Simulation summary

formula  symmetry  case  functional  remark  result
PdS₆Ti₂  No. 2  isolated sheet, 1 layer thick  HSE06+D3  -  mean nearest-neighbour distance 2.280 angstrom; separation of the outermost nuclei along the surface normal 3.461 angstrom; lattice parameter a 3.226 angstrom; cell parameter along the b axis 9.615 angstrom
NpAsTe  P4/nmm  -  LDA+SOC  -  magnetic moment 1.0 μB per atom
MoTe₈TiW₂  No. 25  neutral Te-on-W antisite (Te(W)) (site 1 of 2), 24 atoms per supercell, pure elements as reference  rev-vdW-DF2  doubtful: it includes the strain energy of another functional's geometry  E_f 2.9 eV
AgCd2GaSe4  Cm  -  SevenNet-0 (machine-learned potential)  -  volume per atom 28 Å^3/atom